Simulation summary

r²SCAN run on GdPtSi, (110) film, about 7 Å thick, with Au for the outermost Pt finished: work function = 3.91 eV
HSE12 run on (010) BaTeI surface [Immm], 6.5 Å film finished: ionization potential = 5.73 eV
HSE run on Cs2ZnSnTeSe3 [Cm] finished: mean distance from Te to its 2 nearest neighbours = 2.739 Å, mean distance from Se to its 2 nearest neighbours = 2.554 Å
GGA-PBEsol run on Sc2TaNbO8 [I-4] finished: hole mass (harmonic mean over directions) = 1.644 m_e, highest zone-centre vibration of the computed cell = 786.3 cm⁻¹
HSE run on (100) YRh2Zn2 surface [P4/mbm], 18.0 Å film finished: work function = 4.26 eV
GGA-PBEsol run on In2BAs3 [P3m1], Cd substituting for In (site 4 of 4), 1 in 16 (remark: doubtful: the moment doesn't fit the electron count, so bands are partly filled on this k-mesh) finished: net spin moment of the cell = 0.719 μB, largest spin moment on one atom = 0.070 μB
GGA-PBEsol run on In4P2AsSb [I-4], Ge_{As} center, 1 in 5 finished: calculated gap between filled and empty levels = 0.000 eV
HSE run on double perovskite Ba2InSbO6, Hg_{In} center, 1 in 4 finished: calculated gap between filled and empty levels = 0.000 eV
r²SCAN run on Sr2AgCu3As4 [P-4m2], neutral v_{Cu} center (4-fold site), 30-atom cell finished: mean outward shift of the defect site's first shell of neighbours = 0.117 Å, largest shift of a host atom = 0.133 Å
DFT-LDA run on Ti2SnN [P63/mmc], (11-20) surface, 4.7 Å film finished: work function = 3.55 eV
HISS run on Ca6Sn2O [P-3m1], (10-10) surface, 11.9 Å film finished: ionization potential = 3.79 eV
r²SCAN run on MgSc2Fe [P4/mmm] finished: density of states within about 0.2 eV of the Fermi level = 0.328 states/eV per atom
DFT-LDA run on PbCGe2Si6 [Cm] (remark: doubtful: it includes the strain energy of another functional's geometry) finished: formation energy = 0.26 eV/atom
SevenNet-l3i5 (machine-learned potential) run on NiCuAl [Cmcm] (remark: doubtful: it relaxed to a cell whose proportions differ from the given one's by over 8%) finished: shear modulus (Hill average) = 40.94 GPa, Young's modulus (Hill average) = 112.6 GPa, Poisson's ratio (Hill average) = 0.375, longitudinal speed of sound in a polycrystal = 5.449 km/s, transverse speed of sound in a polycrystal = 2.438 km/s, elastic Debye temperature = 357.7 K
r2SCAN+rVV10 run on Pt3AuZn2 [P4/mmm], neutral v_{Pt} center (next to 4 Au, 4 Pt and 4 Zn), 24-atom cell finished: density of states within about 0.4 eV of the Fermi level = 0.302 states/eV per atom
DFT-LDA run on Mg2Pb [Fm-3m], Au_{Mg} center, 1 in 16 finished: density of states within about 0.4 eV of the Fermi level = 0.189 states/eV per atom